First-principles data

Task: estimate the r2SCAN+rVV10 with independent particles and HSE06's gap result for Y6Cu3I25 (Cm, no. 8) (gap: HSE06, wavelength: 589, thickness: 500).
Answer: absorption coefficient at 589 nm 0.51 per μm, maximum theoretical power conversion efficiency (PCE) of a solar absorber layer 500 nm thick 15.5 % and electronic contribution to the relative permittivity at the independent-particle level 4.58

Q: What does r2SCAN with independent particles and HSE06's gap give for NaCa4Ta3S12 (P21/c, no. 14) (gap: HSE06, wavelength: 589, thickness: 500)?
A: The absorption coefficient at 589 nm is 0.00 per μm.

Q: What does an independent-particle absorption spectrum (r2SCAN, shifted to HSE06's gap) give for cesium hexafluorotantalate (R-3, no. 148) (gap: HSE06, wavelength: 589, thickness: 500) (remark: on HSE06's gap)?
A: The absorption coefficient at 589 nm is 0.00 per μm, the maximum theoretical power conversion efficiency (PCE) of a solar absorber layer 500 nm thick is 0.0 %, the RI at 589 nm is 1.50, the birefringence at 589 nm is 0.012 and the Abbe number Vd is 73.6.

Task: estimate the an independent-particle absorption spectrum (r2SCAN, shifted to HSE06's gap) result for calcite-type aluminum orthoborate.
Answer: absorption coefficient at 589 nm 0.00 per μm, birefringence at 589 nm 0.069 and calculated absorption onset offset E_onset − Eg 0.59 eV

Task: estimate the r2SCAN+rVV10 with independent particles and HSE06's gap result for KSbBr4 (Pnna, no. 52).
Answer: absorption coefficient at 589 nm 0.00 per μm

Task: estimate the r2SCAN+rVV10 with independent particles and G0W0's gap result for niobium oxide dichloride (C2, no. 5) (gap: G0W0, wavelength: 589, thickness: 500).
Answer: absorption coefficient at 589 nm 0.00 per μm, maximum theoretical power conversion efficiency (PCE) of a solar absorber layer 500 nm thick 9.2 % and electronic contribution to the relative permittivity at the independent-particle level 4.91

Q: What does an independent-particle absorption spectrum (r2SCAN, shifted to HSE06's gap) give for tetragonal CsAuCl3 perovskite (I4/mmm, no. 139) (gap: HSE06, wavelength: 589, thickness: 30) (remark: on HSE06's gap)?
A: The absorption coefficient at 589 nm is 42.97 per μm, the maximum theoretical power conversion efficiency (PCE) of a solar absorber layer 30 nm thick is 24.5 %, the RI at 589 nm is 2.55 and the birefringence at 589 nm is 0.947.

Q: What does r2SCAN+rVV10 with independent particles and HSE06's gap give for K3AuS3 (P42/mnm, no. 136)?
A: The absorption coefficient at 589 nm is 0.00 per μm.

Q: What does an independent-particle absorption spectrum (r2SCAN, shifted to HSE06's gap) give for brannerite-type thorium titanate?
A: The absorption coefficient at 589 nm is 0.00 per μm, the birefringence at 589 nm is 0.044 and the calculated absorption onset offset E_onset − Eg is 0.28 eV.

Task: estimate the r2SCAN+rVV10 with independent particles and HSE06's gap result for La2Si4CN6 (Pnma, no. 62).
Answer: absorption coefficient at 589 nm 0.00 per μm

Task: estimate the an independent-particle absorption spectrum (r2SCAN+rVV10, shifted to HSE06's gap) result for KHgScS3 (P21/m, no. 11) (gap: HSE06, wavelength: 589, thickness: 500) (remark: on HSE06's gap).
Answer: absorption coefficient at 589 nm 0.00 per μm, maximum theoretical power conversion efficiency (PCE) of a solar absorber layer 500 nm thick 2.1 %, RI at 589 nm 2.47, birefringence at 589 nm 0.565 and Abbe number Vd 11.3